Calculated properties

With PBEsol, we obtain for Mg2ZnO3 in P-3m1 (-3% uniaxial strain along [0001]) an E$_{strain}$ of 8.041 meV/atom and a uniaxial normal stress (compression negative) of -8.706 GPa. With PBE, we obtain for monoclinic Be$_{5}$ZnO$_{6}$ in Cm, #8 (under biaxial strain of +2% in the (001) plane) an E$_{strain}$ of 7.408 meV/atom and a mean in-plane stress (negative in compression) of 7.610 GPa. With PBE, we obtain for rocksalt SnSb in Fm$\bar{3}$m, #225 (uniaxial [111] strain of +1%) an E$_{strain}$ of 0.243 meV/atom. Calculations on monoclinic FeMoSi$_{2}$ in P2$_{1}$, #4 (under biaxial strain of -1% in the (001) plane) with MACE-MPA-0 (machine-learned potential) yield an E$_{strain}$ of 2.439 meV/atom and a mean in-plane stress (negative in compression) of -3.027 GPa. Calculations on Al$_{2}$GaInO$_{6}$ in Cm (+3% biaxial strain in the (010) plane, other dimensions held) with PET-OMat-S (machine-learned potential) yield an E$_{strain}$ of 21.42 meV/atom and a mean in-plane stress (negative in compression) of 9.595 GPa. Calculations on Cs2Pb2Br3Cl3 in R-3m (+2% biaxial strain in the (0001) plane, other dimensions held) with SevenNet-0 (machine-learned potential) yield an E$_{strain}$ of 4.290 meV/atom and a mean in-plane stress (negative in compression) of 0.817 GPa. Calculations on wurtzite InN in P63mc (+3% biaxial strain in the (0001) plane) with PBE+D3 yield an E$_{strain}$ of 18.66 meV/atom and a mean in-plane stress (negative in compression) of 5.957 GPa. With PBE, we obtain for cubic BaTiO3 in Pm-3m (-4.5% biaxial strain in the (110) plane) an E$_{strain}$ of 67.58 meV/atom and a mean in-plane stress (negative in compression) of -19.87 GPa. With PBEsol, we obtain for monoclinic AuCu$_{3}$Sn$_{4}$ in P2/m, #10 (uniaxial [100] strain of -1.5%) an E$_{strain}$ of 2.113 meV/atom and a uniaxial normal stress (compression negative) of -2.259 GPa. With PET-MAD-S 1.6 (machine-learned potential), we obtain for tetragonal Sr$_{2}$TiNbO$_{6}$ in P4/mmm, #123 (+1.5% equibiaxial strain in (001), other strain components zero) an E$_{strain}$ of 7.385 meV/atom and a mean in-plane stress (negative in compression) of 6.042 GPa. Calculations on cubic SnTe$_{2}$ in Fd$\bar{3}$m, #227 (under biaxial strain of -1.5% in the (001) plane) with AM05 (remark: doubtful: it includes the strain energy of another functional's geometry) yield an E$_{strain}$ of 4.574 meV/atom. With PET-MAD-S 1.6 (machine-learned potential), we obtain for cubic RhGe in Pm$\bar{3}$m, #221 (+4.5% shear deformation between [110] and [001]) an E$_{strain}$ of 2.519 meV/atom and a shear stress of 1.377 GPa. With PBE, we obtain for trigonal In$_{2}$AsSb in P3m1, #156 (uniaxial [0001] strain of -1.5%) an E$_{strain}$ of 2.064 meV/atom and a uniaxial normal stress (compression negative) of -1.179 GPa. Calculations on triclinic ScGaGeSiO$_{7}$ in P1, #1 (-3% equibiaxial strain in (001), other strain components zero) with MACE-MPA-0 (machine-learned potential) yield an E$_{strain}$ of 21.98 meV/atom and a mean in-plane stress (negative in compression) of -10.63 GPa. Calculations on AlVC2 in P3m1 (-2% biaxial strain in the (0001) plane) with PET-OMAD-S (machine-learned potential) yield an E$_{strain}$ of 12.46 meV/atom and a mean in-plane stress (negative in compression) of -9.821 GPa. With PBE, we obtain for ScAlN2 in P3m1 (+3.6% uniaxial strain along [11-20]) an E$_{strain}$ of 7.929 meV/atom and a uniaxial normal stress (compression negative) of 5.486 GPa.